harmonic transition-state theory on RPBE//rev-vdW-DF2 predicts that the reaction Al(iPr-amd)(C2H5)2* → Al(iPr-amd)(C2H5)* + C2H5* on Al/Co-terminated CoAl(110) (iPr-amd: N,N'-diisopropylacetamidinate) (remark: the saddle has no imaginary mode on a rigid slab) has a log10 of the reverse reaction rate per site in s⁻¹ at unit coverages and 300 °C of -3.8 and a log10 of the fraction of gas-phase collisions with the surface that lead to reaction at 300 °C of -25.3.
harmonic transition-state theory on RPBE//rev-vdW-DF2 gives the reaction MoHCp(CO)* → MoCp(CO)* + H* on Mo(110) (remark: close to its periodic image, so may depend on the cell's size) a log10 of the reverse reaction rate per site in s⁻¹ at unit coverages and 300 °C of 13.1.
harmonic transition-state theory on r2SCAN+rVV10//rev-vdW-DF2 predicts that dissociation of adsorbed RuHCl3 into RuCl3* and H* on Al-terminated RuAl(100) (remark: the same calculation in rev-vdW-DF2 missed its lab check on barriers; a bond is so stretched that an adsorbate may be little more than its pieces) has a log10 of the reverse reaction rate per site in s⁻¹ at unit coverages and 300 °C of 10.4.
harmonic transition-state theory on r2SCAN+rVV10//rev-vdW-DF2 predicts that SiHOH(a) → SiOH(a) + H(a) on the Si-terminated (112) face of the tetragonal polymorph of MoSi2 (remark: the same calculation in rev-vdW-DF2 missed its lab check on barriers; the surface itself rearranges) has a log10 of the reverse reaction rate per site in s⁻¹ at unit coverages and 300 °C of 4.4.
harmonic transition-state theory on RPBE//rev-vdW-DF2 predicts that AlH2F_ad → AlH2_ad + F_ad on Al-terminated γ-TiAl (110) has a log10 of the reverse reaction rate per site in s⁻¹ at unit coverages and 300 °C of 12.4 and a log10 of the fraction of gas-phase collisions with the surface that lead to reaction at 300 °C of 0.0.
harmonic transition-state theory on RPBE//rev-vdW-DF2 predicts that the dissociation of adsorbed HBr into adsorbed Br and H on Al-terminated Al3Ta(110) (remark: a lower minimum than the products' lies just after the saddle) has a log10 of the reverse reaction rate per site in s⁻¹ at unit coverages and 300 °C of 1.4.
harmonic transition-state theory on r2SCAN+rVV10//rev-vdW-DF2 predicts that H2O(a) + F(a) → HF(a) + OH(a) on θ-CuAl2(001) (Al-terminated) (remark: the same calculation in rev-vdW-DF2 missed its lab check on barriers; a lower minimum than the products' lies just after the saddle) has a log10 of the reverse reaction rate per site in s⁻¹ at unit coverages and 300 °C of 12.7.
harmonic transition-state theory on RPBE//rev-vdW-DF2 predicts that the reaction Co(CO)3(NO)* → Co(CO)3* + NO* on Si-terminated CoSi2(111) precovered with 2.7 O per nm² (1.12 nm² cell) (remark: the surface itself rearranges; DFT didn't follow the whole path) has a log10 of the reverse reaction rate per site in s⁻¹ at unit coverages and 300 °C of -5.8 and a log₁₀ of the reaction probability per gas-surface collision at 300 °C, without blocking by the layer of -16.4.
harmonic transition-state theory on RPBE//rev-vdW-DF2 gives H transfer from NH3* to hfac* to form Hhfac* and NH2* on the Rh(111) surface (Hhfac: hexafluoroacetylacetone (enol), hfac: hexafluoroacetylacetonate) a log10 of the reverse reaction rate per site in s⁻¹ at unit coverages and 300 °C of 8.8.
harmonic transition-state theory on rev-vdW-DF2 predicts that the reaction Ti(N(CH3)2)4* → Ti(N(CH3)2)3* + N(CH3)2* on Si-terminated C54-TiSi2(111) precovered with 8.8 Si per nm² (slab cell with a surface area of 1.82 nm²) (remark: this method missed its lab check on clean surfaces' barriers; the surface itself rearranges; the barrier may be far too high, as the path may not begin at the reactant's lowest pose; the search may have missed a lower arrangement of the layer; DFT didn't follow the whole path) has a log10 of the reverse reaction rate per site in s⁻¹ at unit coverages and 300 °C of 2.7.
harmonic transition-state theory on optB88-vdW//rev-vdW-DF2 gives the surface reaction Al(CH3CH(CH2)CH3)2(ads) + RhCl3(ads) → Al(CH3CH(CH2)CH3)2Cl(ads) + RhCl2(ads) on Al/Rh-terminated RhAl(110) (remark: the same calculation in rev-vdW-DF2 missed its lab check on barriers; an adsorbate has partly split) a log10 of the reverse reaction rate per site in s⁻¹ at unit coverages and 300 °C of -0.3.
harmonic transition-state theory on r2SCAN+rVV10//rev-vdW-DF2 predicts that the reaction Ru(EtCp)(dmpd)* + H* → Ru(EtCp)* + Hdmpd* on Ru(0001) (Hdmpd: 2,4-dimethyl-1,3-pentadiene, dmpd: 2,4-dimethylpentadienyl) (remark: the same calculation in rev-vdW-DF2 missed its lab check on barriers; the path may rise further; only an estimate, as no saddle converged) has a log10 of the reverse reaction rate per site in s⁻¹ at unit coverages and 300 °C of -17.8.
harmonic transition-state theory on RPBE//rev-vdW-DF2 gives the reaction tmeda* → CH3N(CH3)CH2CHN(CH3)CH3* + H* on Al/Ni-terminated NiAl(110) (tmeda: tetramethylethylenediamine) a log10 of the reverse reaction rate per site in s⁻¹ at unit coverages and 300 °C of 6.0 and a log10 of the fraction of gas-phase collisions with the surface that lead to reaction at 300 °C of -18.3.
harmonic transition-state theory on rev-vdW-DF2 gives AlH2(N(CH3)3)(a) → AlH(N(CH3)3)(a) + H(a) on iridium(111) (remark: this method missed its lab check on barriers; a bond is so stretched that an adsorbate may be little more than its pieces) a log10 of the reverse reaction rate per site in s⁻¹ at unit coverages and 300 °C of 12.1.
harmonic transition-state theory on RPBE//rev-vdW-DF2 gives the reaction Ti(CH3)Cp2* → TiCp2* + CH3* on Al-terminated Al3Ti(110) (remark: a bond is so stretched that an adsorbate may be little more than its pieces; only an estimate, as no saddle converged) a log10 of the reverse reaction rate per site in s⁻¹ at unit coverages and 300 °C of 11.3.
harmonic transition-state theory on rev-vdW-DF2 gives I-I bond scission in adsorbed I2 to give 2 I* on W(110) (remark: this method missed its lab check on barriers; no saddle, as the path falls straight to the products; a reactant or product has no intact minimum) a log10 of the reverse reaction rate per site in s⁻¹ at unit coverages and 300 °C of 7.6.